DFT results

At the PBEsol level, tetragonal Cu2Ge2U (I4/mmm) shows a mean atomic volume of 16 Å^3/atom.
At the HSE06 level, a (001) film of Ir2In5 (about 11 Å thick) shows a WF of 4.1 eV.
At the MACE-MPA-0 (machine-learned potential) level, tetragonal Cu2FePt (P4mm) shows a B_0 of 164 GPa.
According to PBEsol, monoclinic C8Mg3Sr (Cm) (remark: doubtful: the cell and its end members may not have kept one structure) has an enthalpy of mixing ΔH_mix from the C2/m end members MgC2 and SrC2 of 60.70 meV per atom.
At the r2SCAN level, the V(In)× defect (3-fold site) in orthorhombic In3Ir (Cmcm) (24-atom host supercell) shows a near-Fermi-level density of states (DOS, window half-width ≈ 0.4 eV) of 0.407 states/eV per atom.
According to r2SCAN, tetragonal Cr2Ga4Sc(101) surface (I4/mmm) (film 3.9 angstroms in thickness) (remark: doubtful: the cell's symmetry or starting geometry may have kept it from a lower structure) has a magnetic moment of 0.2 Bohr magnetons per atom.
According to HSEsol, In6N2P3Sb (Pm) has a near-Fermi-level density of states (DOS, window half-width ≈ 0.4 eV) of 0.071 states/eV per atom.
At the r2SCAN level, rhombohedral In2O5Zn2(11-20) surface (R3m) (film 3.4 angstroms in thickness) shows a conduction band minimum below the vacuum level of 4.5 eV.
At the SCAN+rVV10 level, the P(Sn) defect in orthorhombic Ca2O4Sn (Pbam) (1 in every 4 substituted) (remark: doubtful: it includes the strain energy of another functional's geometry) shows a ΔE_sub of 1.8 eV.
At the SevenNet-l3i5 (machine-learned potential) level, the Be(Ge) defect (6-fold site) in γ-Ge3N4 (1 in every 12 substituted) shows a ΔE_sub of 0.7 eV.
At the HSE06 level, the Te(As) defect (site 4 of 4) in triclinic As2BiS4 (P1) (1 in every 8 substituted) (remark: doubtful: it includes the strain energy of another functional's geometry) shows a ΔE_sub of 0.8 eV.
At the HSE06 level, rhombohedral CoPt3(11-20) surface (R-3m) (film 6.8 angstroms in thickness) shows a calculated bandgap of 0.0 eV.
At the r2SCAN level, tetragonal In6Pd4Sr (I-42m) shows a calculated bandgap of 0.0 eV.
According to HLE16, VMnAl2 (F-43m) has a calculated bandgap of 0.2 eV.
According to PBEsol, the Mn(Fe) defect (site 1 of 2) in tetragonal Fe2PtTa (I-4m2) (1 in every 18 substituted) has a near-Fermi-level density of states (DOS, window half-width ≈ 0.4 eV) of 0.898 states/eV per atom, a spin polarization around the Fermi energy of -43.88 %, a net spin magnetization integrated over the cell of 32.71 μ_B and a highest spin moment of any atom of 2.408 μ_B.
According to PBEsol, monoclinic AgInMgS2Se (Cm) has a B_0 of 57 GPa.
According to r2SCAN, the Au(i)× defect in rhombohedral AuInO2 (R-3m) (pure-element reservoirs, 28-atom supercell) has an E_f of 2.8 eV.
At the PBEsol level, the F(N) defect (site 2 of 2) in monoclinic MoN6Sc5 (C2/m) (1 in every 18 substituted) shows a ΔE_sub of -1.5 eV.
According to r2SCAN+D3(BJ)-ATM, Sr substituting for K in perovskite KVF3 (Pm-3m) (1 in 8) (remark: not the ground state) has a net spin magnetization integrated over the cell of 24.93 μ_B and a highest spin moment of any atom of 2.459 μ_B.
According to PET-MAD-S 1.6 (machine-learned potential), the Hg(Al) defect (site 1 of 2) in triclinic Al3Ru5Ta2 (P-1) (1 in every 9 substituted) has a ΔE_sub of 3.2 eV.
At the HSE12s level, the (100) surface of SrMgPdGe2 (I-4m2) (4.3 Å film) (remark: doubtful) shows a near-Fermi-level density of states (DOS, window half-width ≈ 0.2 eV) of 0.437 states/eV per atom.
At the r2SCAN level, the V(Al)× defect (next to 11 Al and 1 Ge) in tetragonal Al8Ge (I4/mmm) (Ge-rich environment, 27 atoms per supercell) (remark: doubtful) shows an E_f of 0.6 eV.
According to MACE-MPA-0 (machine-learned potential), the V(Ge)× defect in tetragonal Ge2Zr3 (P4/mbm) (Zr-rich environment, 30 atoms per supercell) has an E_f of 1.1 eV.
According to r2SCAN+D3(BJ), GeO3Zn ilmenite(10-11) surface (film 12.4 angstroms in thickness) has an ionization energy of 7.3 eV.
At the r2SCAN level, the I(S) defect (4-fold site) in Chevrel-phase Mo3S4 (1 in every 16 substituted) shows a ΔE_sub of 1.0 eV.
At the PBEsol+DMFT level, hexagonal GeIr3Si2Ti3 (P-6) shows a max. long-lived d moment (PM state) of 0.151 μ_B, an instantaneous d-shell moment (maximum over sites) of 1.599 μ_B and a quasiparticle mass enhancement factor m*/m_b of 1.135.
In experiments on bulk HfO4Si (amorphous), the band gap is 6.0 eV. According to vdW-DF-C09, zircon-type HfO4Si(110) surface (film 4.6 angstroms in thickness) has a calculated bandgap of 4.0 eV.
Experiment gives CeO6Ti2 (C2/m) a band gap of 2.7 eV. At the HSE12 level, trigonal CeO6Ti2 (P-31m) shows a calculated bandgap of 4.0 eV.
According to rev-vdW-DF2, the Pd(Cu) defect in cubic Al8Cu3Ru (Pm-3m) (1 in every 6 substituted) (remark: doubtful: it includes the strain energy of another functional's geometry) has a ΔE_sub of -1.3 eV.
At the PBEsol level, hexagonal AcAt3(0001) surface (P6_3/m) (film 4.9 angstroms in thickness) shows an ionization energy of 6.4 eV.
At the SCAN level, the N(i)× defect in monoclinic N5Ti6 (C2/m) (33-atom host supercell) shows a near-Fermi-level density of states (DOS, window half-width ≈ 0.4 eV) of 0.411 states/eV per atom.
According to PBEsol, Zr2MoCu (P4/mmm) has a formation enthalpy of -0.1 eV per atom.